SiMe3Cl adsorbed on fluorinated monoclinic HfO2(-111), with 18.3 F per nm² (0.76 intact molecules per nm²) was studied in HSE06-D3//r2SCAN+rVV10 (remark: not checked against measurements; the surface is metastable, as it has a lower form; a bond of the surface opens), where its energy of adsorption, negative when adsorption is favorable equals -0.93 eV.
InCl3 on the 2×1 reconstructed Si(100) surface terminated by one H per dimer atom (0.85 intact molecules per nm²) was studied in RPBE-D3//r2SCAN+rVV10 (remark: not checked against measurements; counts from the monomer, though the vapour can be largely dimers; at best metastable, as a reacted form is lower in r2SCAN+rVV10), where its energy of adsorption, negative when adsorption is favorable equals -0.58 eV.
TiCp(OMe)3 adsorbed on α-cristobalite SiO2(101) with 4.9 single silanols per nm² (0.61 intact molecules per nm²) was studied in ωB97M-V//r2SCAN+rVV10 (remark: the same calculation in r2SCAN+rVV10 missed its lab check), where its energy of adsorption, negative when adsorption is favorable equals -1.27 eV.
HfCl4 on Ge(100)(2×1) with a single SH and a single H on each dimer, the SH groups aligned on one side of the row (0.78 intact molecules per nm²) was studied in r2SCAN+rVV10 (remark: not checked against measurements), where its energy of adsorption, negative when adsorption is favorable equals -0.92 eV.